Computed values

- CaNbO₃ [Pm-3m], at a pressure of 20 GPa: PET-MAD-S 1.6 (machine-learned potential) (remark: without LO-TO splitting) maximum zone-center phonon frequency (no LO-TO splitting) 851 cm⁻¹
- IrSe2 [P-3m1], -1.2% biaxial strain in the (0001) plane: PBE+D3(BJ) (remark: without LO-TO splitting) maximum zone-center phonon frequency (no LO-TO splitting) 223 cm⁻¹